Calculated properties

* In-Ga-Zn oxide (amorphous, 2:1:1 metal atomic ratio), Ga atom (neighbours O at 1.84, 1.86, 1.90, 2.06 and 2.23 Å; nearest metal Ga at 2.86 Å), quenched structure 1, no defects: HSE06 ΔSCF on r2SCAN geometries (remark: not checked against measurements; a learned potential made the glass) XPS chemical shift ΔE_b of the Ga 2p level relative to its mean in the defect-free film 0.35 eV
* In-Ga-Zn oxide (amorphous, 1:3:2 metal atomic ratio), O atom (bonded to 1 In, 1 Ga and 1 Zn; 2.99 Å from the defect) at an O vacancy (charge 0; the missing O was bonded to 2 In, 1 Ga and 1 Zn; nearest metals In at 1.4 Å, Ga at 1.6 Å, In at 2.5 Å, Zn at 2.6 Å and Ga at 3.7 Å): HSE06 on r2SCAN geometries (remark: such values missed their lab check; a learned potential made the glass) ¹⁷O quadrupole coupling constant (C_Q) 5.61 MHz
* C2/Ir(111): optB88-vdW//rev-vdW-DF2 (remark: the same calculation in rev-vdW-DF2 missed its lab check) ΔE_f [CH₄(g)/H₂(g) reference] 3.84 eV
* BaTiO₃ in its perovskite form, (111) epitaxial film at a biaxial misfit strain of -2%, R3m phase, pseudocubic axes chosen so that a ≤ b ≤ c: PBEsol on r2SCAN+rVV10 geometries (remark: not checked against measurements) average Born effective charge of O along the a axis -3.11 e, bb component of the Born effective charge tensor averaged over O sites -3.11 e, average dynamical effective charge of oxygen in the c direction -3.12 e
* bcc Mo(110)/CsCl-type RuAl(110) interface, bottom-to-top order, commensurate at 4:2 surface unit cells, ≤2.8% strain, close-packed directions aligned: RPBE (remark: the same calculation in r2SCAN missed its lab check; an idealized interface) work of adhesion between lower Mo and upper RuAl 4.74 J/m^2
* amorphous Ta₂O₅ with one added Zn atom, E_F = (E_VBM + E_CBM)/2: HSE06 on r2SCAN geometries (remark: not checked against measurements; a learned potential made the glass) minimum-energy charge state q 2 e
* bcc tungsten (445̄)/(2̄2̄7) grain boundary (Σ3, asymmetric tilt about [11̄0]): DFT-r2SCAN (remark: this method missed its lab check) grain boundary energy 1.233 J/m^2, V_xs/A 0.12 angstrom
* all-amorphous Al₂O₃-on-InGa₃Zn₂O₈ stack, Ga atom (bonded to 4 O at 1.85 to 2.00 Å; 1.8 Å from the defect's centre; 0.8 Å into the amorphous Al2O3 from the interface) at an O vacancy with added 2 H (charge +4; 0.7 Å into the amorphous InGa3Zn2O8 from the interface) in a stack: r2SCAN ΔSCF on HSE06 geometries (remark: atoms' shifts narrowly missed their lab check; one small model of the interface; includes a wider rearrangement of the stack; the passivant doesn't stay bonded at the defect; includes this model's interface dipole) Ga 2p binding energy shift relative to the average inside the defect-free amorphous InGa₃Zn₂O₈ 1.59 eV
* bare TiN(100), reaction [C2H2N3]* + MoO2Cl2 → Cl* + [C2H2N3]MoO2Cl* at a full inhibitor layer of 1,2,4-triazole (bound by triazole → C2H2N3* + ½ H2; 5.6 per nm²), 1.78 nm² cell, gas at 10 Pa: transition-state theory on optB88-vdW//r2SCAN+rVV10 (remark: not checked against measurements; from a constrained structure, not a true saddle; the final products' energy is unknown; with estimated vibrations) lg(r_net / s⁻¹) per site, competing pathways excluded, T = 250 °C -38.3, lg(r_net / s⁻¹) per site, competing pathways excluded, T = 400 °C -30.2, lg(r_net / s⁻¹) per site, competing pathways excluded, T = 550 °C -25.1
* aqueous [Si(OH)3(H2O)2]⁺, trigonal bipyramidal, singlet: B3LYP-D4/C-PCM with no outer waters d(O–H) of the most positively charged hydrogen 0.974 angstrom, zero-point energy 250.1 kJ mol⁻¹, coordination number of silicon 5
* clean Mo(110) surface, HfCl4 adsorbed on a full inhibitor layer of 3-hexyne (bound by hexyne → C6H9* + ½ H2; 3.3 per nm²), less one molecule per cell,, in-plane cell area 1.54 nm²: transition-state theory on rev-vdW-DF2//r2SCAN+rVV10 (remark: not checked against measurements; it binds more strongly between the inhibitors; with estimated vibrations) log10[k_des,mol (s⁻¹)] at 150 °C 12.5
* RhCl(PF₃)₂···SiH₂Cl₂ precursor complex on the gas-phase silylation pathway to Rh(SiHCl₂)(PF₃)₂ + HCl, spin singlet: PBE0-D3(BJ)//ωB97X-D3(BJ) (remark: not checked against measurements) ΔH_298 with respect to the isolated reactants -88.9 kJ mol⁻¹
* aqueous cleavage of the Zn-O bond of Zn(OH)(H2O)2-OSn(OH)3 (a cluster model of an oxide of In, Ga, Zn or Sn, such as IGZO or ITO) by oxalic acid, with 3 extra explicit water molecules and 1 M etchant, route where the new group first attaches to the metal: B3LYP-D4/C-PCM (remark: this method missed its lab check; the vibrations don't confirm a saddle; the metal has fewer neighbors than in many solids, so may react far more easily than its film; the metal may hold too few waters; ωB97M-V's barriers on metals are below measured ones; forms with a further bridge, which can be much lower, were left out) ΔG at 25 °C from the lower to the upper of the two points defining the ωB97M-V barrier 31.6 kJ mol⁻¹
* aqueous-phase Si–N bond cleavage by H2O, assisted by H₃PO₄, at the Si(NH₂)₂-NH linkage of the ring Si(NH₂)₂NH(SiH₂NH) (cluster model of silicon nitride), microsolvated by 3 extra waters, 1 mol/L etchant, associative route: ωB97M-V/C-PCM//B3LYP-D4 (remark: this method missed its lab check) relative Gibbs energy of intermediate 3 (adduct, 25 °C, separated reactants = 0) -45.7 kJ mol⁻¹, Gibbs energy of the fourth transition state relative to the separated reactants (Si-O forms and H transfer, 25 °C) -6.8 kJ/mol, Gibbs free energy change from the separated reactants to the fourth intermediate (an adduct) at 25 °C -96.0 kJ mol⁻¹, Gibbs energy at 25 °C of the fifth transition state, in which the silicon–oxygen bond breaks, measured from the separate reactants 2.8 kJ mol⁻¹, Gibbs free energy of the fifth intermediate (adduct) relative to the separated reactants at 25 °C -55.8 kJ mol⁻¹, ΔG(TS6, Si–N cleavage) vs. separated reactants at 25 °C -49.2 kJ mol⁻¹
* wurtzite GaN (space group P63mc), Al on Ga's site next to interstitial N, charge +1, spin 1, about Cs symmetry, nucleus: N with 1 N at 1.26 Å and 2 Ga at 1.96 Å, part of the defect and with the most spin: r2SCAN on HSE06 geometries ¹⁴N nuclear quadrupole coupling constant 0.63 MHz, net spin within the atom's Voronoi cell 0.800 electrons
* Al (aluminium), Ta–vacancy pair (V_{Al}–Ta_{Al}), in the energetically most favorable arrangement on its migration route: DFT-PBEsol (remark: this method missed its lab check) relaxation volume ΔV_rel -6.2 Å^3
* Si₂Cl₆ adsorbed on a bare NiAl(110) slab, molecular adsorption, coverage 1.08 nm⁻²: r2SCAN+rVV10 (remark: at best metastable, as a reacted form is lower in r2SCAN+rVV10) min. nonbonded d(Cl···Al), Cl in adsorbate, Al in surface 3.59 angstrom, largest change in Si–Si bond distance upon adsorption 0.030 angstrom, largest Si-Cl bond length change, adsorbed minus free molecule 0.005 angstrom
* Hf₀.₅Zr₀.₅O₂:Tb (Pca2₁, 12.5% cation-site substitution, 3.12% of O sites vacant for charge balance), cell and ions relaxed to zero stress, single Hf₁₄Zr₁₄Tb₄O₆₂ SQS cell, single-domain state, 1 along the long axis, 3 along P measured from the fluorite phase: r2SCAN+rVV10 (remark: not checked against measurements) piezoelectric coefficient e31 -0.06 C/m2, piezoelectric coefficient e32 -1.17 C/m2, piezoelectric coefficient e15 0.22 C/m2, piezoelectric coefficient e24 0.74 C/m2
* 3C-carborundum, F in an interstitial position, q = -1, defect density 1×10²⁰ cm⁻³, without phonon-carrier scattering: HSE06 (partly with r2SCAN force constants) + T-matrix and Boltzmann transport (remark: the same calculation in r2SCAN missed its lab check on dopants that give free carriers; the defect's scattering is probably a little low; may not be converged in the phonon mesh) lattice thermal conductivity reduction at 300 K 39 %, defect-induced thermal resistivity at 300 K 1.2 m K/kW
* polar orthorhombic (Pca21) HfO2 with La on 6.25% of the cation sites and Mo on 3.12% of the cation sites, stress-free, one quasi-random Hf29La2MoO64 cell: r2SCAN+rVV10 CN_eff(La) 6.8, mean bond length around La 2.368 angstrom, CN_eff(Hf) 6.7, mean bond length around Hf 2.132 angstrom, CN_eff(Mo) 5.7, mean bond length around Mo 1.947 angstrom
* hydroxylated wz-ZnO(101̄0) (surface densities in nm⁻²: terminal OH 3.0, bridging OH 3.0, H₂O 3.0), band of the torsion of OH2 bonded to Zn (mixed with the bend of OH bonded to Zn; 4 modes per cell), 1.3 nm² per periodic cell: r2SCAN+rVV10 contribution of the assigned motion to the band 77 %
* layered hexagonal (held flat) GaN with Zn on 16.7% of the cation sites and Hf on 16.7% of the cation sites, stress-free, one quasi-random Ga32Zn8Hf8N48 cell: DFT-PBEsol (remark: the same calculation in HSE06 missed its lab check) calculated E_gap (counting any defect levels) 0.97 eV
* o-hafnium(IV) oxide (space group Pca2₁, no. 29), Sc–C complex (Sc_{Hf}–C_{O}), charge -1, at a 3-fold site of O, C1 symmetry, atom: the defect's C, with 1 O, 3 Hf and 1 Sc as neighbours: DFT-r2SCAN (remark: the structure may be metastable in r2SCAN) on-site IFC along the stiffest principal axis (rest of the lattice fixed) 23.2 eV/Å², self-force constant along the middle principal axis with the rest of the lattice frozen 17.8 eV/Å², smallest eigenvalue of the on-site force-constant matrix with all other atoms held fixed 10.2 eV/Å²
* amorphous SiO₂ with 4.1 OH/nm², band of the bend of OH bonded to Si (mixed with the antisymmetric Si-O stretch of OH bonded to Si; motion of the slab's own bonds; the 2nd highest in wavenumber of 4 such; one mode per cell) at the reacting site before the step O-H* + HfCl4 → O-HfCl3* + HCl, 1.5 nm² per periodic cell: r2SCAN+rVV10 (remark: not checked against measurements; one small patch, and a learned potential made the glass) infrared intensity I_⊥ (per cell, field perpendicular to the surface plane) 20 km/mol